Computed values

At the rev-vdW-DF2 level, TiO (P-62m, hexagonal) (remark: not checked against measurements) shows an enthalpy of formation at 298 K from solid Ti and O2 gas at 1 bar (harmonic approximation) of -2.745 eV atom⁻¹.
According to r2SCAN-D4//ωB97X-D3(BJ), the reaction AlH(OH)(g) + e⁻ → AlH(g) + OH⁻(g) (remark: not checked against measurements) has a 0 K thermochemical limit for the reaction of 2.64 eV.
At the transition-state theory on r2SCAN+rVV10 level, the reaction [C6H6N]* + Mo(NMe2)4 → NMe2* + [C6H6N]Mo(NMe2)3 (Mo(NMe2)4 = tetrakis(dimethylamido)molybdenum) at a full inhibitor layer of aniline (bound by aniline → C6H6N* + ½ H2; 4.5 per nm²) on bare TiN(100) surface (1.78 nm² supercell, gas pressure 10 Pa) (remark: not checked against measurements; from a constrained structure, not a true saddle; its electronic state is in doubt; with estimated vibrations) shows an Arrhenius activation energy Ea with the adsorbed state as initial state, T = 250 °C of 4.08 eV, a log10(A / s⁻¹) for the reaction from the adsorbed state at 250 °C of 8.0 and a log10[k(250 °C)/s⁻¹] for the adsorbed precursor state reacting of -31.3.
At the r²SCAN level, a Ga atom (bonded to 4 O; 3.35 Å from the defect) at an O vacancy holding two H (charge 0; as two H on metals; the missing O was bonded to 1 In and 3 Ga; nearest metals Ga at 2.1 Å, Ga at 2.1 Å, In at 2.3 Å, Ga at 2.8 Å and In at 3.5 Å) in amorphous oxide of In and Ga in the atomic ratio 1:5 (remark: not checked against measurements; a learned potential made the glass; with the core hole its sign may differ) shows an initial-state ΔBE(Ga 1s) vs. the Ga mean in the defect-free film of -0.07 eV and a ΔEB(Ga 1s, initial state) with respect to the same site in the defect-free cell of -0.13 eV.
At the B2GP-PLYP-D3(BJ)//ωB97X-D3(BJ) level, gaseous SiH(OH)2 (name: hydridodihydroxosilicon) (remark: not checked against measurements) shows a first vertical ionization energy of 8.13 eV, an adiabatic ionization energy (AIE) of 6.79 eV, a vertical electron affinity EA_v of 0.34 eV, an EA (adiabatic) of 1.01 eV and a vertical detachment energy (VDE) of the anion of 1.77 eV.
According to LC-ωPBE-D3(BJ)/SMD//B3LYP-D4 with no outer waters, H2P2O7²⁻ binding to [Al(H2O)6]³⁺ in water to give [Al(H2P2O7)(H2O)5]⁺ with release of H2O (ligand, in any protonation state: pyrophosphate) (remark: the same calculation in ωB97M-V/SMD missed its lab check; the method's mean absolute error on like measurements is 8.8 log units) has a log stability constant (log₁₀ K) at 25 °C of 18.5.
At the PBEsol ΔSCF on r2SCAN+rVV10 geometries level, a C atom (in C7H12HfNS; bonded to H, 2 C and Hf; one of 5 alike) of the adsorbed product of the step O-Hf(C5H5)(NMe2)2* + H2S → O-Hf(C5H5)(NMe2)(SH)* + HNMe2 (earlier: HfCp(NMe2)3 binds at O-H and loses NMe2 as HNMe2) on (101) face of alpha-cristobalite SiO2 carrying 4.9 hydroxyls per square nanometre as single silanols (0.61 nm⁻² coverage) (remark: not checked against measurements; the product may have lower forms) shows a C 1s core-level shift (CLS) referenced to the C atom with H, 2 C and Hf neighbors in an isolated HfCp(NMe2)3 molecule of 0.44 eV.
At the CCSD(T) with measured sublimation enthalpies level, the reaction MoOCl4(g) + 2 CH3CH2OH(g) → Mo(s) + 2 CH3CHO(g) + 1/2 O2(g) + 4 HCl(g) shows a reaction enthalpy ΔH at T = 298 K of 3.13 eV.
According to HSE06 on r2SCAN geometries, an O atom (bonded to 2 In and 1 Ga; 3.18 Å from the defect) at interstitial H (charge -1; as a hydroxyl; nearest metals In at 2.4 Å, Ga at 2.5 Å, In at 2.5 Å, In at 2.7 Å and Ga at 3.0 Å) in amorphous oxide of In and Ga in the atomic ratio 1:1 (remark: such values missed their lab check; a learned potential made the glass; metals trap two of the electrons, and in HSE06 such forms are almost never as stable as charge +1; includes a lasting rearrangement of the glass) has a ¹⁷O NMR quadrupolar coupling parameter C_Q of 5.25 MHz.
At the optB88-vdW//rev-vdW-DF2 level, the reaction Mo(N(CH3)2)2(NH2)* → Mo(HN(CH3)2)(N(CH3)2)(NH)* on Mo/N-terminated β-Mo2N(001) (remark: the same calculation in rev-vdW-DF2 missed its lab check) shows an activation barrier relative to the adsorbed reactant of 1.17 eV.
At the B3LYP-D4/C-PCM with no outer waters level, the aqueous [MnCl3(H2O)3] complex (high-spin octahedral, S = 2) shows a max. harmonic vib. freq. of 3825 cm^-1.
According to r2SCAN on r2SCAN+rVV10 geometries, an isolated slab with 6 metal-atom layers built from bulk P42/nmc Hf0.5Zr0.5O2 in the (110) orientation (orientation given in the axes of a 3.6 × 3.6 × 5.2 Å cell, Hf planes alternating with Zr planes, both faces clean) (remark: not checked against measurements; it may have no barrier to the lower form; only metastable) has a surface energy per unit area (mean of both faces) of 1.92 J/m², a relative energy ΔE referenced to monoclinic P21/c bulk of 637.9 meV per cation and a magnitude of the vacuum potential step across the slab of 0.01 eV.
At the r²SCAN level, an O atom (bonded to 3 In and 1 Zn at 2.07 to 2.19 Å) in amorphous oxide of In and Zn in the atomic ratio 5:1 (melt-quench model no. 2, without defects) (remark: such values missed their lab check; a learned potential made the glass) shows a ¹⁷O NMR quadrupolar coupling parameter C_Q of -3.63 MHz and an electric field gradient asymmetry parameter of 0.66.
According to optB88-vdW//rev-vdW-DF2, surface decomposition of CH2OH* to HCHO* + H* on the Al termination of RuAl(100) (remark: not checked against measurements) has a reaction energy with each species adsorbed separately of -0.41 eV.
At the rev-vdW-DF2 level, the reaction Ta(NH2)Br* → Ta(NH)Br* + H* on N-terminated ε-TaN(10-11) shows a d(N–H) at the transition state for the bond being cleaved of 1.43 Å, an abs(ν_imag) at the TS, rigid slab of 1313 cm^-1, a net charge on the adsorbate at the saddle point (Bader partitioning) of 0.03 e and a ZPE correction to Ea,fwd of -0.19 eV.
At the r²SCAN level, Mg-doped wurtzite ZnO with Mg on 25% of cation sites (cell relaxed to zero stress, single Zn36Mg12O48 SQS, lowest-energy polarization inversion path found with no imposed uniformity, 48 f.u.) (remark: not checked against measurements) shows a polarization reversal barrier of 57.7 meV per formula unit.
At the PBE0-D3(BJ)//ωB97X-D3(BJ) level, the gas-phase dissociative ionization e⁻ + SnCl4(PH3) → SnCl3(PH3)⁺ + Cl + 2 e⁻ (remark: not checked against measurements) shows a 0 K thermochemical limit for the reaction of 10.34 eV.
According to GGA-PBEsol, TiO2 in the rutile structure with La on 2 of the Ti sites and H on 2 of the interstitial sites in 8 formula units (lowest in energy of the arrangements tried, relaxed to σij = 0, P1 space group, indexed on the ideal rutile cell with a ≤ b) (remark: the same calculation in PBEsol on the r2SCAN+rVV10 structure missed its lab check; the rutile cell is probably only metastable; the rutile cell is partly reconstructed) has an electronic contribution to the permittivity along a of 4.99, a high-frequency relative permittivity ε∞ in the b direction of 5.13 and an ε∞ (E ∥ c) of 5.53.
At the r2SCAN on r2SCAN+rVV10 geometries level, a C atom (in C4H10Ga; bonded to 3 H and C; one of 2 alike) of reacted GaEt3 (split into C4H10FGa (with F from the slab, with no bond to the surface) and C2H5 (on Si)) on Si(100)-(2×1) with the dangling bond of every dimer atom saturated by one F (0.85 nm⁻² coverage) (remark: other products may be lower) shows a Bader charge on C in the ground state of 0.04 e, a q_Bader(C) with the core hole (hole charge included) of -1.10 e, a Bader electrons gained by the adsorbate upon core-hole creation (overestimates the charge transfer) of 0.10 and a difference between the highest and lowest initial-state C 1s shifts of like atoms of 0.18 eV.
According to r2SCAN+rVV10, the rutile polymorph of TiO2 ((111) film, 25% of the mismatch with RuO2 accommodated elastically, space group C2/m) (remark: not checked against measurements; its symmetry isn't settled) has a fractional contribution of oxygen to the valence band edge of 0.97 and a proportion of the conduction band edge derived from titanium states of 0.97.
At the ωB97M-V//r2SCAN+rVV10 level, atomic F adsorbed on GaN(0001), with NH2 on three in four of the top Ga atoms and NH3 on the rest (coverage 0.95 per nm²) (remark: not checked against measurements; the slab has an unscreened polarization field; at best metastable, as a reacted form is lower in r2SCAN+rVV10) shows an E_ads (negative for stable adsorption) of -1.67 eV and an adsorption energy relative to ½ F2 of -0.85 eV.
According to transition-state theory on r2SCAN+rVV10 (no better than guessing on published processes), the initial uptake of (cyclopentadienyl)trimethoxohafnium with no inhibitor on TiN(111) with a monolayer of O occupying the next N sites and an H:O ratio of 1:3 in that layer, versus amorphous SiO2 with 4.1 OH per nm² (precursor gas at 10 Pa) (remark: this method missed its lab check on sticking probabilities; first steps on ideal surfaces, not a film's selectivity; one patch of a glass that a learned potential made; the slab has a lower form; this approach missed its lab check on selectivity; uptake on oxidised TiN may be too high) has a decades of uptake selectivity, oxidised TiN over SiO2, at 150 °C of 0.0, a decades of uptake selectivity, oxidised TiN over SiO2, at 250 °C of 0.0 and a decades of uptake selectivity, oxidised TiN over SiO2, at 350 °C of 0.6.
According to r2SCAN ΔSCF on r2SCAN+rVV10 geometries, an N atom (in C6H18N3Sn; bonded to 2 C and Sn; one of 2 alike) of the adsorbed product of the step O-H* + Sn(NMe2)4 → O-Sn(NMe2)3* + HNMe2 on monoclinic HfO2(001) hydroxylated to 7.6 bridged OH groups/nm² (0.95 nm⁻² coverage) (remark: not checked against measurements; the product may have lower forms) has a ΔBE(N 1s) relative to N bound to 2 C and Sn in TDMASn vapor of -0.98 eV, an initial-state shift ΔE_init(N 1s) relative to N bonded to 2 C and Sn in a free Sn(NMe2)4 molecule of -0.14 eV and a final-state (screening) part of the N 1s shift (relative to N bonded to 2 C and Sn in gaseous Sn(NMe2)4) of -0.84 eV.
According to r2SCAN + SOC + Boltzmann transport with a constant mean free path, Ir5Sn7 (I4mm, tetragonal) (at the r2SCAN equilibrium geometry) (remark: the same calculation in r2SCAN missed its lab check) has a normal Hall coefficient at 295 K (low field along a, negative for n-type conduction) of 12.6 ×10⁻¹⁰ m³/C, an ordinary weak-field Hall coefficient at 295 K with the field along the c axis (negative for electron-like carriers) of 10.7 ×10⁻¹⁰ m³/C and an ordinary Hall effect (OHE) coefficient averaged over orientations at 295 K (weak field, negative for electrons) of 12.0 ×10⁻¹⁰ m³/C.
At the RPBE//r2SCAN+rVV10 level, the reaction SbH3(g) → SbH2* + H* (dissociative adsorption; SbH2 goes to the Ge atom and H to the Si atom) at neighbouring atoms of two dimers in one row (bare Si and bare Ge) on clean Si(001)-2×1 (2.36 nm² cell) (remark: not checked against measurements; the adsorbed state is at another site) shows an adsorption energy before reaction (negative if bound) of -0.40 eV.
At the transition-state theory on ωB97M(2)//PBE0-D3(BJ) level, the gas-phase reaction Al(NEt2)3 + H2S → Al(NEt2)2(SH) + HNEt2 (remark: not checked against measurements; the reactants first form a complex; the barrier from the reactants' complex may be much higher) shows a log10 k_eff (s⁻¹) per molecule at 100 Pa co-reactant pressure and 200 °C of 2.5, a log10 k_eff (s⁻¹) per molecule at 100 Pa co-reactant pressure and 300 °C of 2.4 and a log10 k_eff (s⁻¹) per molecule at 100 Pa co-reactant pressure and 400 °C of 2.3.
At the r2SCAN on HSE06 geometries level, a N antisite on the Al site in wurtzite AlN (P6_3mc, hexagonal) (charge -3, spin 1/2, about C1 symmetry, nucleus: Al with 4 N at 1.81 to 1.90 Å, 2.89 Å from the atom with the most spin) shows a site spin magnetisation (Voronoi-cell integration) of 0.016 electrons.
At the r²SCAN level, an O atom (bonded to 1 In, 1 Ga and 2 Zn; 2.73 Å from the defect) at an O vacancy holding one H (charge +1; as H on metal; the missing O was bonded to 1 In, 2 Ga and 1 Zn; nearest metals Ga at 1.9 Å, Ga at 2.2 Å, In at 2.3 Å, Zn at 2.5 Å and Ga at 3.0 Å) in low-density amorphous structure of InGaZnO4 at 4.75 grams per cubic centimetre (remark: such values missed their lab check; a learned potential made the glass) shows a ¹⁷O NMR quadrupolar coupling parameter C_Q of -2.04 MHz and an electric field gradient asymmetry parameter of 0.56.
According to HSE06 on r2SCAN+rVV10 geometries, GaN with 12.5% cation-site Sc doping in the layered-hexagonal (h-BN-type) phase, layers held planar (relaxed lattice parameters and positions (zero stress), one Ga42Sc6N48 SQS, no configurational averaging) (remark: this method missed its lab check) has a calculated energy gap (counting any defect levels) of 2.76 eV.
At the HSE06 on r2SCAN geometries level, an O atom (bonded to 3 In and 1 Zn at 2.08 to 2.25 Å) in amorphous In-Zn oxide (In:Zn = 2:1) (defect-free, quenched sample 2) (remark: such values missed their lab check; a learned potential made the glass) shows a ¹⁷O NMR quadrupolar coupling parameter C_Q of -2.32 MHz.
At the ωB97M-V//ωB97X-D3(BJ) level, gaseous HfCpBr2⁻ (singlet, anion of: dibromo(cyclopentadienyl)hafnium) (remark: a ground state's spin is unsure) shows an Eel(S = 1) − Eel(S = 0) of 0.07 eV.
At the r2SCAN+rVV10 level, the reaction Si-C + H2O → Si-OH + H-C of one molecule with one Si-C bond in amorphous SiC:H dielectric whose H atomic fraction is 42% (represented by Si40C44H60) (at one 1.9 Å bond picked as typical, with the attacked Si bonded to 4 C, and the leaving C to 2 H and 2 Si at angles of 106°, 108° and 109° to the bond, in the product) (remark: the glass is a bond-switching model) shows a distance between the attacked Si and the leaving C of 3.65 Å, a distance of the molecule's oxygen atom from the attacked silicon atom of 1.64 Å, an O–H distance (O from the molecule, H the transferred atom) of 2.23 Å and a r(leaving C···transferred H) of 1.09 Å.